Q: What does DFT-r2SCAN give for MgY5S6 [C2/m]?
A: The NN Mg–S separation is 2.62 angstrom and the NN Y–S separation is 2.73 angstrom.

Task: estimate the DFT-r2SCAN result for Cd6PbO8 [Fm-3m].
Answer: NN Pb–O separation 2.18 angstrom and NN Cd–O separation 2.36 angstrom

Q: What does DFT-r2SCAN give for Tl3ThF7 [Cmcm]?
A: The NN Th–F separation is 2.27 angstrom, the NN Tl–F separation is 2.42 angstrom and the shortest F–F distance is 2.45 angstrom.

Task: estimate the r2SCAN+U+rVV10 result for CrTl2Cl4 [I4/mmm].
Answer: NN Cr–Cl separation 2.42 angstrom and NN Tl–Cl separation 3.15 angstrom

Task: estimate the r2SCAN+U result for RbK4Np3O12 [I4/mmm].
Answer: NN Np–O separation 1.83 angstrom, NN Rb–O separation 2.55 angstrom and NN K–O separation 3.10 angstrom

Task: estimate the DFT-r2SCAN result for ZnMgRb2F6 [P4/mmm].
Answer: NN Mg–F separation 2.02 angstrom, NN Zn–F separation 2.04 angstrom and NN Rb–F separation 2.89 angstrom

Q: What does DFT-r2SCAN give for FeCoN2 [R3m]?
A: The NN Co–N separation is 1.87 angstrom and the NN Fe–N separation is 1.87 angstrom.

Task: estimate the r2SCAN+U result for Ti2Ba2CsF11 [I-4m2].
Answer: NN Ti–F separation 1.96 angstrom, NN Ba–F separation 2.78 angstrom and NN Cs–F separation 3.15 angstrom

Q: What does DFT-r2SCAN give for Hg6SnP4Cl6 [P213]?
A: The shortest P–P distance is 2.19 angstrom, the NN Hg–P separation is 2.46 angstrom, the NN Sn–Cl separation is 2.60 angstrom and the NN Hg–Cl separation is 2.83 angstrom.

Task: estimate the DFT-r2SCAN result for In2RhY [Cmcm].
Answer: NN Rh–In separation 2.75 angstrom and NN Y–Rh separation 2.88 angstrom

Task: estimate the DFT-r2SCAN result for ScRuSi2 [Pnma].
Answer: NN Ru–Si separation 2.37 angstrom and NN Sc–Si separation 2.77 angstrom

Q: What does DFT-r2SCAN give for IrRh2W [Ama2]?
A: The NN W–Rh separation is 2.68 angstrom and the NN Rh–Ir separation is 2.69 angstrom.

Q: What does DFT-r2SCAN give for Ba2Mg3 [Fdd2]?
A: The shortest Mg–Mg distance is 3.12 angstrom and the NN Ba–Mg separation is 3.69 angstrom.

Task: estimate the DFT-r2SCAN result for Rh3Zr2Mg [P4/mmm].
Answer: NN Zr–Rh separation 2.74 angstrom and NN Mg–Rh separation 2.82 angstrom

Task: estimate the DFT-r2SCAN result for BaGe6 [Cmcm].
Answer: shortest Ge–Ge distance 2.52 angstrom and NN Ba–Ge separation 3.34 angstrom

Q: What does DFT-r2SCAN give for SrTiF6·2H2O [P2_1/c]?
A: The NN O–H separation is 0.97 angstrom, the NN H–F separation is 1.75 angstrom, the NN Ti–F separation is 1.86 angstrom and the NN Sr–F separation is 2.45 angstrom.